First-principles data

- an O dangling bond (backed by one Si) with Cl in place of the O near the interface of SiO2 on Si0.5Ge0.5(001) strained to Si, 5.5 Å into the amorphous SiO2 from interface 1: HISS (remark: one site in one model; not checked against measurements) passivation reaction energy (negative if exothermic) exchanging atoms with Cl2 molecules and O2 molecules (Fermi level at mid-gap of Si0.5Ge0.5) -0.18 eV
- O dangling bond (backed by one Si) with Cl in place of the O near the interface of SiO2 on Si(110), distance from interface 1 into the amorphous SiO2: 5.8 Å: r²SCAN (remark: one site in one model; not checked against measurements) passivation reaction energy (negative if exothermic) exchanging atoms with Cl2 molecules and O2 molecules (Fermi level at mid-gap of Si) -0.32 eV